DFT results

- LiPt2Sn3 in P63/mmc, #194: r2SCAN meta-GGA energy of formation -0.47 eV per atom
- Sr3Zn3Sb4 in I-43d, #220: r2SCAN meta-GGA energy of formation -0.75 eV per atom
- ScIr3H in Pm-3m, #221: SCAN energy of formation -0.53 eV per atom
- Tl5VO5 in P21, #4: r²SCAN+rVV10 energy of formation -1.40 eV per atom
- rock-salt YTe: DFT (PBEsol) energy of formation -1.38 eV per atom
- Re3H in P-31m, #162: r2SCAN meta-GGA energy of formation 0.00 eV per atom
- Be2Ge3O8 in C2/m, #12: r2SCAN meta-GGA energy of formation -2.16 eV per atom
- Ni15Zn4As in P4/mmm: r2SCAN meta-GGA energy of formation -0.12 eV per atom
- V2MnFe5 in P4/mmm: r2SCAN meta-GGA energy of formation -0.07 eV per atom
- AgBiHfTiO6 in R3, #146: r2SCAN meta-GGA energy of formation -2.43 eV per atom
- Sc2FeC2 in I4/mmm, #139: r2SCAN meta-GGA energy of formation -0.36 eV per atom
- TiIr2Zn in Fm-3m, #225: r2SCAN meta-GGA energy of formation -0.80 eV per atom
- TiV5B8 in P-4m2, #115: r2SCAN meta-GGA energy of formation -0.93 eV per atom
- NaHf4TiCo5Sb4Te2 in P3m1: r2SCAN meta-GGA energy of formation -0.71 eV per atom
- K2NaTe2I in P63/mmc, #194: r²SCAN+rVV10 energy of formation -1.15 eV per atom
- CrVN2 in P-3m1, #164: revTPSS energy of formation -0.87 eV per atom
- Li2Bi2O5 in C2/m, #12: r2SCAN meta-GGA energy of formation -1.38 eV per atom
- BaCaTaN3 in P21/c, #14: r2SCAN meta-GGA energy of formation -1.38 eV per atom
- Ba2SrMgTe2S3 in P21/m, #11: r²SCAN+rVV10 energy of formation -1.90 eV per atom
- HoAlB4 in Cmmm: r2SCAN meta-GGA energy of formation -0.56 eV per atom
- Ti5Be2B8 in Cmmm, #65: r2SCAN meta-GGA energy of formation -0.93 eV per atom
- Na3B4C4 in P-6m2, #187: r2SCAN meta-GGA energy of formation -0.07 eV per atom
- Sc2AsSe in P4/mmm: r2SCAN meta-GGA energy of formation -1.75 eV per atom
- ThRhPt2 in P4/mmm, no spin: r²SCAN+rVV10 energy of formation -1.03 eV per atom
- Mg4B6O12Te in I-43m: r2SCAN meta-GGA energy of formation -2.59 eV per atom
- Be5P4F10 in P-4m2, #115: r²SCAN+rVV10 energy of formation -2.72 eV per atom
- In4Te7Se3 in Pm, #6: r²SCAN+rVV10 energy of formation -0.38 eV per atom
- RuOsSi3 in Pbcn: r2SCAN meta-GGA energy of formation -0.53 eV per atom
- HfTi4W3 in R-3m, #166: r2SCAN meta-GGA energy of formation 0.04 eV per atom
- MgCdZnAs2 in P3m1, #156: r2SCAN meta-GGA energy of formation -0.36 eV per atom
- Cu4AgBe3 in P4/mmm, #123: r2SCAN meta-GGA energy of formation -0.04 eV per atom
- Zr3C2Cl2 in P3m1, #156: r2SCAN meta-GGA energy of formation -1.51 eV per atom